{"formula": "B2 ScRu", "sg": "Pm3̄m, No. 221", "xc": "anisotropic Eliashberg theory in r2SCAN", "anisotropic Eliashberg Tc with the r2SCAN functional (incl. SOC correction, if any) [K]": 0.2}
{"formula": "Y₃AlN", "sg": "Pm3̄m, No. 221", "xc": "anisotropic Eliashberg theory in r2SCAN", "anisotropic Eliashberg Tc with the r2SCAN functional (incl. SOC correction, if any) [K]": 0.0}